[PBEsol ΔSCF on r2SCAN+rVV10 geometries] hydroxylated monoclinic HfO₂(1̄11) slab carrying 2.3 terminal OH groups, 2.3 bridging OH groups and 2.3 H₂O molecules per square nanometer of surface, Zr atom (in C6H18N3Zr; bonded to 3 N, and to 2 O of the surface) of the adsorbed product of the step O-H* + Zr(NMe2)4 → O-Zr(NMe2)3* + HNMe2, coverage 0.76 per nm² (remark: its lab check passed, but had no case like this; its calibration, in a metal, may not carry over; the product may have lower forms; less sure for a transition metal in a compound): Zr 3d5/2 binding energy (referenced to the vacuum level of the adsorbate-free surface, calibrated to one measured line) = 185.58 eV
[HSE06 ΔSCF on r2SCAN+rVV10 geometries] bare m-ZrO₂(1̄11) surface, surface Zr atom (bonded to 6 O and H, and to C of the adsorbate; 1.5 Å below the adsorbate-free surface's top heavy atom) beside intact adsorbed Zr(NEtMe)4, coverage 0.75 per nm² (remark: its lab check passed, but had no case like this; its calibration, in a metal, may not carry over; less sure, as electrons probably drifted into a level that the hole pulls down; less sure for a transition metal in a compound): Zr 3d5/2 binding energy (referenced to the vacuum level of the adsorbate-free surface, calibrated to one measured line) = 186.72 eV
[r2SCAN ΔSCF on r2SCAN+rVV10 geometries] OH-terminated amorphous Al₂O₃ (7.2 OH nm⁻²), Zr atom (bonded to 3 N and 5 C) of intact adsorbed ZrCp(NMe2)3, coverage 0.45 per nm² (remark: its lab check passed, but had no case like this; one small patch, and a learned potential made the glass; the surface is metastable, as it has a lower form; its calibration, in a metal, may not carry over; at best metastable, as a reacted form is lower; a bond of the surface opens; less sure for a transition metal in a compound): Zr 3d5/2 binding energy (referenced to the vacuum level of the adsorbate-free surface, calibrated to one measured line) = 186.37 eV
[PBEsol ΔSCF on r2SCAN+rVV10 geometries] amorphous SiO2 with 4.1 OH per nm², Zr atom (in C6H16N2Zr; bonded to 2 N, and to 2 O of the surface) of the adsorbed product of the step O-H* + O-Zr(NEtMe)3* → (O)2Zr(NEtMe)2* + HNEtMe (earlier: Zr(NEtMe)4 binds at O-H and loses NEtMe as HNEtMe), coverage 0.69 per nm² (remark: its lab check passed, but had no case like this; one small patch, and a learned potential made the glass; the surface is metastable, as it has a lower form; its calibration, in a metal, may not carry over; the product may have lower forms; less sure for a transition metal in a compound): Zr 3d5/2 binding energy (referenced to the vacuum level of the adsorbate-free surface, calibrated to one measured line) = 186.35 eV
[PBEsol ΔSCF on r2SCAN+rVV10 geometries] clean (101)-oriented anatase-type TiO₂ surface, Zr atom (bonded to 4 Cl, and to 3 O of the surface) of intact adsorbed ZrCl4, coverage 0.86 per nm² (remark: its lab check passed, but had no case like this; its calibration, in a metal, may not carry over; less sure for a transition metal in a compound): Zr 3d5/2 binding energy (referenced to the vacuum level of the adsorbate-free surface, calibrated to one measured line) = 187.22 eV
[PBEsol ΔSCF on r2SCAN+rVV10 geometries] adsorbate-free Cu (111) facet, Zr atom (bonded to 3 N and 5 C) of intact adsorbed ZrCp(NMe2)3, coverage 0.67 per nm² (remark: its lab check passed, but had no case like this; its calibration, in a metal, may not carry over; less sure for a transition metal in a compound): Zr 3d5/2 binding energy (referenced to the Fermi level, calibrated to one measured line) = 180.60 eV